First-principles data

HSE06 (relaxed in HSE06) predicts that interstitial O in amorphous InGaZnO4 (cooled at 270 K/ps) (at a site where it rests at charge 0 as a peroxide ion, with O bonded to In at 2.16 Å, In at 2.19 Å, Zn at 2.37 Å, and O bonded to Zn at 1.96 Å, Zn at 2.06 Å) (remark: a learned potential made the glass; not checked against measurements, and a related check on crystals missed; one site in one model) has a (−2/0) defect level above the top of the valence band of 1.61 eV.

HSE06 + one-dimensional multiphonon theory gives Ca on the Al site in aluminum nitride (net magnetization 2 μB (q = +1), 1 μB (q = 0)) (remark: the carrier changes its orbital on the way; from an extrapolated curve; such values missed their lab check badly, and real capture can be far faster) a direct NMP hole capture cross section, 300 K, charge state 0 of 3.3e-15 cm², a direct NMP hole capture cross section, 150 K, charge state 0 of 4.9e-15 cm², a direct NMP hole capture cross section, 450 K, charge state 0 of 2.5e-15 cm², a direct multiphonon rate coefficient for hole capture at T = 300 K into the defect with initial charge q = 0 of 3.1e-08 cm³/s and a thermal activation energy of σ<sub>p</sub> near 300 K, hole capture by the defect in charge state 0 of -0.02 eV.

LAK on r2SCAN geometries predicts that an In atom (neighbours O at 2.06, 2.07, 2.07 and 2.07 Å; nearest metal Zn at 3.12 Å; 2.58 Å from the defect) at an O vacancy (charge +1; the missing O was bonded to 2 In and 1 Ga; nearest metals In at 2.1 Å, Ga at 2.5 Å, In at 2.6 Å, Zn at 3.1 Å and In at 4.0 Å) in amorphous oxide with a metal composition of In:Ga:Zn = 1:1:2 (remark: a learned potential made the glass; this form is never the stable one in HSE06) has a local s spin magnetization inside the PAW sphere of 0.004 electrons, an α minus β p-electron population in the atom's PAW sphere of 0.005 electrons and a d contribution to the atomic spin moment inside the PAW sphere of 0.007 electrons.

PBEsol ΔSCF on HSE06 geometries gives an O atom (bonded to 2 Si at 1.63 to 1.66 Å with an angle of 130°; 3.4 Å from the defect's centre; 0.8 Å into the amorphous SiO2 from the interface) at a Si dangling bond (backed by two Si and one Ge) (charge 0; spin moment 1 μB; 0.8 Å into the Si0.5Ge0.5 from the interface) in a stack of SiO2 on Si0.5Ge0.5(001) strained to Si (remark: atoms' shifts narrowly missed their lab check; one small model of the interface; the alloy is an ordered stand-in; the mean of any spin-split line) a ΔE<sub>B</sub>(O 1s) relative to the same atom in the defect-free system of -0.07 eV.

ωB97X-D3(BJ) predicts that the transition state of the gas-phase reaction Hf(CH3)2Cp2 + Si(OH)(OSiH3)3 → Hf(OSi(OSiH3)3)(CH3)2Cp + CpH (singlet path; second reactant: a molecular model of a lone silanol; surface modeled: silica) has an absolute value of the imaginary frequency of 1239 cm-1 and a Hirshfeld partial charge summed over the first reactant's atoms of 0.08 e.

HSE06 hybrid DFT gives a Zr interstitial in monoclinic zirconium dioxide (#14) (charge +3, spin 1/2, about C1 symmetry, nucleus: O with 4 Zr at 2.05 to 2.25 Å, 2.05 Å from the atom with the most spin) a ¹⁷O isotropic hyperfine coupling constant of -0.59 MHz, a ¹⁷O dipolar hyperfine coupling T (A∥ = a<sub>iso</sub> + 2T) of -3.76 MHz, a ¹⁷O quadrupole coupling constant of -1.58 MHz, an asymmetry of the EFG tensor of 0.76, a site spin magnetisation (Voronoi-cell integration) of 0.029 electrons and a net p-electron spin within the atom's projector augmented-wave sphere of 0.010 electrons.

CCSD(T)//ωB97X-D3(BJ) gives the gas-phase formation of SiHCl<sub>2</sub>OCH<sub>3</sub> and H<sub>2</sub> from SiH<sub>2</sub>Cl<sub>2</sub> and CH<sub>3</sub>OH by protonolysis an enthalpy change from reactants to products at 298 K of -109.6 kJ/mol.

HSE06 hybrid DFT predicts that substitutional defect S_Ga in an unsupported GaS sheet one monolayer thick (remark: such values missed their lab check) has a (−2/−1) defect level above the top of the valence band of 3.33 eV, a (−2/−1) defect level below the bottom of the conduction band of -0.09 eV and a defect level ε(-1/-2) with respect to the vacuum level of -3.45 eV.

HSE06 hybrid DFT predicts that P42/nmc-phase HfO<sub>2</sub> with 25% Zr on the cation sublattice, dopants filling neighbouring cation planes one by one, the planes normal to the c axis of the polar phase (Hf<sub>24</sub>Zr<sub>8</sub>O<sub>64</sub> periodic cell, no epitaxial constraint, relaxed lattice) (remark: not checked against measurements) has an average high-frequency dielectric constant ε<sub>∞</sub> of 4.54.

RPBE//rev-vdW-DF2 gives the reaction CH3C(CH2)C(CH3)CH3* → dmbd* + H* on Ru(10-11) (dmbd: 2,3-dimethylbutadiene) an E<sub>a</sub> from the adsorbed reactant of 0.36 eV.

r2SCAN+rVV10 gives the reaction Si-O + HF → Si-F + H-O of one molecule with one Si-O bond in borosilicate glass with four B to 15 Si (modelled as Si30B8O72) (at one 1.63 Å bond picked for a low product, with the attacked Si bonded to 4 O, and the leaving O to 1 B and 1 Si at an angle of 137° to the bond) (remark: the glass is a bond-switching model) a calculated E<sub>LUMO</sub> − E<sub>HOMO</sub> at Γ for the starting cell without the molecule of 6.21 eV, a calculated Γ-point band gap of the supercell in the pre-reaction complex of 6.17 eV, a calculated zone-center band gap of the transition-state supercell of 6.20 eV and a calculated Γ-point electronic gap of the cell in the reaction's final state of 6.29 eV.

RPBE gives a Si dangling bond (backed by one Ge, one O and one Si) near the interface of HfO<sub>2</sub>/SiO<sub>2</sub> on Si<sub>0.75</sub>Ge<sub>0.25</sub>(001) strained to Si (0.6 Å into the Si0.75Ge0.25 from interface 1, the upper (001) face of Si0.75Ge0.25 against SiO2, total charge 0, reaction: Si• + H2 → Si-H + H) (remark: one path at one site in one model; the released atom ends up bonded, not free; the same calculation in HSE06 missed its lab check) an E<sub>a</sub>,fwd of 0.77 eV.

rev-vdW-DF2 predicts that one B atom replacing one Si atom 4.5 Å under the Si-terminated (111) face of CoSi<sub>2</sub> (remark: a whole plane shifted sideways, so it may depend on the slab's size) has a B height above the topmost atoms of the clean surface of -4.40 angstrom, a displacement Δr of B from its nominal lattice site of 0.66 angstrom, a nearest B–Co separation of 2.04 angstrom, a nearest B–Si separation of 2.29 angstrom, a Bader effective charge of B of -0.27 e and a maximum host-atom displacement of 0.55 angstrom.

HSE06 on r2SCAN geometries gives an In atom (with a share of the trapped electrons; neighbours O at 2.09, 2.10, 2.13 and 2.37 Å; nearest metal In at 2.98 Å; 3.73 Å from the defect) at interstitial H (charge -1; as a hydroxyl; nearest metals In at 2.6 Å, In at 2.8 Å, In at 2.8 Å, In at 2.9 Å and Ga at 3.0 Å) in amorphous indium-gallium oxide (3:1 In:Ga) (remark: such values missed their lab check, which had only other elements; a learned potential made the glass; the structure isn't a minimum in HSE06; it may ionize in a larger cell; metals trap two of the electrons, and in HSE06 such forms are almost never as stable as charge +1; includes a lasting rearrangement of the glass) a C_Q (e²qQ/h) of ¹¹⁵In of 159 MHz and an asymmetry η<sub>Q</sub> of the quadrupole coupling tensor of 0.63.

r2SCAN+rVV10 predicts that MoCl<sub>5</sub> on the bare p(2×2)-reconstructed Si(100) surface with buckled dimers (coverage 0.85 per nm², reacted: split into MoCl3 (on Si) and 2 × Cl (on Si), 2 Mo-Cl bonds opened) (remark: this method missed its lab check; other products may be lower) has a reactive adsorption energy from the gas (negative if exothermic) of -5.46 eV.

DD-RSH-CAM predicts that Re on Ge's site in zinc-blende GeSi (F-43m) (remark: spin-orbit coupling matters here, and is left out; less sure for a partly filled d or f shell) has an acceptor ionization energy (−1/0) of 0.08 eV and a (−1/0) defect level below the bottom of the conduction band of 0.93 eV.

PBEsol + Kubo-Greenwood predicts that randomly placed Pd atoms on Si sites in palladium silicide (#189) (37% of Si sites, equivalent to 12.2 per 100 total lattice sites, no thermal vibrations, isotropic average) (remark: not checked against measurements; part may come from the host's own distortion; the lattice partly rebuilt itself on relaxing; a cell changed shape, which a film might not allow) has a ρ<sub>res</sub> of 80.7 micro-ohm cm and a specific residual resistivity of the defects ρ<sub>0</sub>/c of 6.6 μΩ cm per % of sites.

r2SCAN-D4/SMD//B3LYP-D4 predicts that aqueous-phase Si–H scission by HF<sub>2</sub>⁻ in the SiH(SiH<sub>3</sub>)<sub>2</sub>-H cluster model of Si (2 added explicit waters, c(etchant) = 1 mol/L, along the associative path) (remark: this method missed its lab check; the change with temperature is unreliable) has a lg(k/s⁻¹) per bond from Eyring theory at 80 °C and c(etchant) = 1 mol/L of 0.8.

PBEsol on rescaled r2SCAN geometries gives a free-standing 1.84 nm thick (110) film of CuAl2 (I4/mcm) (17 atomic layers, both faces Al-terminated and cut 1.35 Å above the next Al layer, with 4.9 F atoms/nm² adsorbed in an ordered layer on the top face) a Fermi-level DOS normalized per conductor atom of 0.347 states/(eV atom).

r2SCAN+rVV10 with HSE06 band edges gives Si on the Cd site in wurtzite cadmium sulphide (Δμ<sub>i</sub> = 0 for all elements, relative to the elemental phases) (remark: not checked against measurements) a formation energy for E<sub>F</sub> in the middle of the band gap of 0.53 eV and an energetically most favorable charge state, Fermi level halfway between VBM and CBM of 2 e.

HSE06 on r2SCAN geometries gives an In atom (neighbours O at 2.10, 2.14, 2.17, 2.19, 2.22 and 2.46 Å; nearest metal In at 3.15 Å; 2.83 Å from the defect) at interstitial H (charge +1; as a hydroxyl; nearest metals Ga at 2.5 Å, Ga at 2.6 Å, In at 2.7 Å, In at 2.8 Å and In at 2.9 Å) in amorphous indium-gallium oxide (2:1 In:Ga) (remark: such values missed their lab check, which had only other elements; a learned potential made the glass; the sign means little, as η is near 1) a C_Q (e²qQ/h) of ¹¹⁵In of 213 MHz and an asymmetry η<sub>Q</sub> of the quadrupole coupling tensor of 0.97.

ωB97M-V//ωB97X-D3(BJ) predicts that gaseous SiH2(NEt2) (name: (diethylamido)dihydridosilicon) has a Si(3p) character of the hole left by vertical ionisation of 51 %, a N(2p) character of the hole left by vertical ionisation of 22 %, a Si(3s) character of the hole left by vertical ionisation of 11 %, a H(1s) character of the hole left by vertical ionisation of 10 % and a root-mean-square (RMS) radius of the orbital from which the electron is removed in vertical ionization of 1.9 angstrom.

r2SCAN meta-GGA predicts that a defect pair of F on the N site and Ge on the Ga site in gallium(III) nitride (charge +1, atom: Ge with 3 N at 1.97 to 1.98 Å, part of the defect) has a Ge Bader charge q (ground state) of 1.10 e.

r2SCAN+rVV10 gives a single Cu adatom on Cu(111) under 1.5% biaxial compressive strain (remark: this method missed its lab check on metal adatoms) an atomic adsorption energy with respect to the isolated atom (negative means binding) of -3.173 eV.